{"formula": "Au2AgZn", "sg": "P4/mmm", "case": "at 12 GPa", "xc": "PET-MAD-S 1.6 (machine-learned potential)", "lowest Γ-point phonon frequency excluding acoustic modes (imaginary reported as negative) [cm-1]": 73.93}
{"formula": "SrNiSi", "sg": "P4/nmm", "case": "+0.5% biaxial strain in the (001) plane", "xc": "HSE06", "lowest Γ-point phonon frequency excluding acoustic modes (imaginary reported as negative) [cm-1]": 74.30}
{"formula": "Ag₂RbH₂F", "sg": "I4/mmm, #139", "case": "cell parameters taken from RbK₂H₂F", "xc": "r²SCAN", "lowest Γ-point phonon frequency excluding acoustic modes (imaginary reported as negative) [cm-1]": -530.6, "one-third of the trace of the high-frequency dielectric tensor": 4.595, "zero-frequency electronic refractive index (directional average)": 2.144, "birefringence (ne − no)": -0.747}
{"formula": "Sr₄PBiO", "sg": "I4mm, #107", "xc": "PBEsol", "lowest Γ-point phonon frequency excluding acoustic modes (imaginary reported as negative) [cm-1]": 55.67}
{"formula": "HgRb₂F₆", "sg": "Fm3̄m, #225", "xc": "vdW-DF-cx", "lowest Γ-point phonon frequency excluding acoustic modes (imaginary reported as negative) [cm-1]": 26.39}
{"formula": "InLiRbCsH₆", "sg": "P3m1, #156", "case": "under biaxial strain of +0.8% in the (0001) plane", "xc": "r²SCAN", "lowest Γ-point phonon frequency excluding acoustic modes (imaginary reported as negative) [cm-1]": 43.34, "one-third of the trace of the high-frequency dielectric tensor": 3.261, "zero-frequency electronic refractive index (directional average)": 1.806, "birefringence (ne − no)": 0.058}
{"formula": "CaLiSn", "sg": "I4/mmm", "xc": "PBEsol", "lowest Γ-point phonon frequency excluding acoustic modes (imaginary reported as negative) [cm-1]": 59.89}
{"formula": "Zn₃Si", "sg": "Pmm2, #25", "xc": "PET-MAD-S 1.6 (machine-learned potential)", "lowest Γ-point phonon frequency excluding acoustic modes (imaginary reported as negative) [cm-1]": 36.81}
{"formula": "SeO₂ (selenium dioxide)", "sg": "Pmc2₁, #26", "xc": "r²SCAN+D3(BJ)", "lowest Γ-point phonon frequency excluding acoustic modes (imaginary reported as negative) [cm-1]": 45.88}
{"formula": "2H-tantalum disulfide", "xc": "rev-vdW-DF2", "lowest Γ-point phonon frequency excluding acoustic modes (imaginary reported as negative) [cm-1]": 25.69}
{"formula": "Pd₅Co", "sg": "P6̄2m, #189", "case": "under biaxial strain of +2.25% in the (101̄0) plane", "xc": "MEAM (force field)", "lowest Γ-point phonon frequency excluding acoustic modes (imaginary reported as negative) [cm-1]": 99.16}
{"formula": "SnNi₃", "sg": "I4/mmm, #139", "case": "under biaxial strain of -2% in the (110) plane", "xc": "PBEsol", "lowest Γ-point phonon frequency excluding acoustic modes (imaginary reported as negative) [cm-1]": 168.3}
{"formula": "ScCu2In3", "sg": "P6/mmm", "xc": "PET-OMat-S (machine-learned potential)", "lowest Γ-point phonon frequency excluding acoustic modes (imaginary reported as negative) [cm-1]": -61.74}
{"formula": "NiPtCo₂", "sg": "I4/mmm, #139", "xc": "PBEsol", "lowest Γ-point phonon frequency excluding acoustic modes (imaginary reported as negative) [cm-1]": 161.7}
{"formula": "RuYCsH₆", "sg": "F4̄3m, #216", "xc": "PBE0", "lowest Γ-point phonon frequency excluding acoustic modes (imaginary reported as negative) [cm-1]": -171.2}
{"formula": "AlGa₃P₂Sb₂", "sg": "R3m, #160", "xc": "PBEsol", "lowest Γ-point phonon frequency excluding acoustic modes (imaginary reported as negative) [cm-1]": 38.68}
{"formula": "In2AlAs2P", "sg": "Cm", "xc": "r²SCAN", "lowest Γ-point phonon frequency excluding acoustic modes (imaginary reported as negative) [cm-1]": 63.32, "κl,avg (300 K) [W m⁻¹ K⁻¹]": 20.21, "directionally averaged lattice thermal conductivity at 300 K without isotope scattering [W m⁻¹ K⁻¹]": 20.25}
{"formula": "alpha-PbO", "sg": "P4/nmm", "case": "+3% biaxial strain in the (110) plane", "xc": "LDA", "lowest Γ-point phonon frequency excluding acoustic modes (imaginary reported as negative) [cm-1]": 80.72}
{"formula": "CdPb3Sn2S6", "sg": "Pm", "xc": "PBEsol", "lowest Γ-point phonon frequency excluding acoustic modes (imaginary reported as negative) [cm-1]": 31.86}
{"formula": "Zn₂PtBaGe", "sg": "I4mm, #107", "xc": "HSE06", "lowest Γ-point phonon frequency excluding acoustic modes (imaginary reported as negative) [cm-1]": 70.48}
{"formula": "AlTi₃C", "sg": "Pm3̄m, #221", "case": "(001)-plane biaxial strain: +2.4%, cell clamped out of plane", "xc": "HSE06", "lowest Γ-point phonon frequency excluding acoustic modes (imaginary reported as negative) [cm-1]": 196.1}
{"formula": "InAgPdAu", "sg": "Pmmm, #47", "xc": "MACE-MPA-0 (machine-learned potential)", "lowest Γ-point phonon frequency excluding acoustic modes (imaginary reported as negative) [cm-1]": 70.03}
{"formula": "CeSH", "sg": "P63/mmc", "xc": "MACE-MPA-0 (machine-learned potential)", "lowest Γ-point phonon frequency excluding acoustic modes (imaginary reported as negative) [cm-1]": 93.99}
{"formula": "CuCr₅", "sg": "Cmmm, #65", "xc": "r²SCAN", "lowest Γ-point phonon frequency excluding acoustic modes (imaginary reported as negative) [cm-1]": 117.9}